Compound, Case, Method, Remark, Result
amorphous Al2O3 on amorphous InGaZn4O7, "interstitial O (charge -2; 0.6 Å into the amorphous Al2O3 from the interface; nearest its centre are O at 0.0 Å, Al at 1.8 Å and Al at 1.9 Å) in a stack", PBEsol on HSE06 geometries, atoms' shifts narrowly missed their lab check; one small model of the interface; includes a wider rearrangement of the stack, initial-state Al 2p binding-energy shift caused by the defect (one atom 1.8 Å from the defect's centre) -0.81 eV; initial-state Al 2p binding-energy shift caused by the defect (one atom 1.9 Å from the defect's centre) -0.55 eV; initial-state Ga 2p binding-energy shift caused by the defect (one atom 2.0 Å from the defect's centre) -1.04 eV; initial-state O 1s binding-energy shift caused by the defect (one atom 2.4 Å from the defect's centre) -1.09 eV; initial-state O 1s binding-energy shift caused by the defect (one atom 2.5 Å from the defect's centre) -0.39 eV; initial-state O 1s binding-energy shift caused by the defect (one atom 2.6 Å from the defect's centre) -1.24 eV
amorphous Ga-Zn oxide (Ga:Zn = 1:1), "Zn atom (bonded to 4 O; 3.24 Å from the defect) at an O vacancy with one H 2.2 Å away (charge -1; as H on metal; the missing O was bonded to 1 Ga and 3 Zn; the metals nearest to the vacant site are Ga at 1.5 Å, Zn at 1.7 Å, Zn at 1.8 Å, Zn at 2.0 Å and Ga at 3.3 Å)", DFT (r2SCAN), "not checked against measurements; a learned potential made the glass; metals trap two of the electrons; without the cell's charged background, about 0.2 eV higher per unit of positive charge; with the core hole its sign may differ", initial-state Zn 1s binding-energy shift (relative to its element's mean in the defect-free film) 0.22 eV; initial-state Zn 1s binding-energy shift (relative to the same atom without the defect) 0.03 eV